compound  system  method  Wiberg bond index of the Ta–O bond to the leaving group  IAO-derived charge of the tantalum center [e]  IAO charge on the leaving O [e]
the fourth intermediate in the aqueous cleavage of the Ta-O bond of TaO(OH)2-OTaO(OH)2 (a cluster model of Ta2O5) by HO2⁻ (keeping its O-O bond)  3 further explicit waters, etchant at 1 mol/L, a path on which the metal first binds the new group; at this point: with the bond whole and a new group other than water on the metal  ωB97M-V/SMD//B3LYP-D4  0.45  1.94  -0.82